| formula | space group | system | measured | functional | remark | result |
|---|---|---|---|---|---|---|
| GaSb-I | - | ε_biax = -2.4% in the (001) plane | unstrained GaSb (F-43m): bulk modulus = 57.92 GPa | DFT-PBEsol | - | bulk modulus B 59 GPa |
| TiRh2In | Fm-3m | - | - | DFT (LDA) | - | calculated bandgap energy 0.00 eV |
| rocksalt SrS | Fm-3m | - | - | DFT-PBEsol | - | Poisson's ratio (Voigt–Reuss–Hill average) 0.233; polycrystalline longitudinal sound velocity 5.168 km s⁻¹; polycrystalline transverse sound velocity 3.050 km s⁻¹; θ_D from elastic constants 336.6 K |
| Zn2SeTe | P-4m2 | under 6 GPa | - | DFT (LDA) | - | volume 22.6 Å^3/atom |
| Si2GeSn | P-4m2 | -1.5% biaxial strain in the (001) plane | - | GFN1-xTB (tight binding) | - | volume 24.6 Å^3/atom |
| Nb4Al2CN | P-3m1 | - | - | DFT-PBEsol | - | volume 14.1 Å^3/atom |
| AlB2-type TiB2 | P6/mmm | ε = +2.4% along [1-100], all other strain components zero | - | DFT-PBEsol | without LO-TO splitting | highest optical phonon frequency at Γ 875 1/cm |
| LiF | Fm-3m | - | - | WC | - | effective mass of electrons 0.88 m₀ |
| Ti2InC MAX phase | - | under 10 GPa | - | DFT-PBEsol | - | volume 13.8 Å^3/atom |
| La4SbP3 | Pm-3m | - | - | PET-OMAD-S (machine-learned potential) | - | polycrystalline transverse sound velocity 1.766 km s⁻¹; θ_D from elastic constants 194.1 K |
| fluorite-type NbH2 | - | ε = +2.4% along [001], all other strain components zero | - | RPBE | - | DOS within ~0.2 eV of E_F 0.340 states/eV per atom; ⟨v_F⟩ 5.316 10⁵ m/s; polarization-averaged intraband plasma energy 5.894 eV; in-plane Drude plasma frequency 5.775 eV; Drude plasma frequency for light polarized along c 6.124 eV; mean ρ_0 × λ over crystal directions 8.183 10⁻¹⁶ Ω m² |
| wurtzite BP | P63mc | +2.4% biaxial strain in the (11-20) plane | - | GFN1-xTB (tight binding) | - | reciprocal of the direction-averaged inverse hole effective mass 0.289 m₀; elastic strain energy 16.95 meV/atom; mean biaxial stress (tension positive) 9.057 GPa |
| CaCN2 | R-3m | - | - | DFT-PBEsol | - | bulk modulus B 75 GPa |
| Si5Sn | R32 | - | - | PBE+rVV10L | - | DOS within ~0.2 eV of E_F 0.427 states/eV per atom |
| Cu2BrCl | P-4m2 | - | - | GFN1-xTB (tight binding) | - | mixing enthalpy with respect to F-43m CuBr and F-43m CuCl -4.045 meV/atom |
| SnGe3O8 | Immm | - | - | DFT-PBEsol | - | polycrystalline transverse sound velocity 4.171 km s⁻¹; θ_D from elastic constants 639.5 K |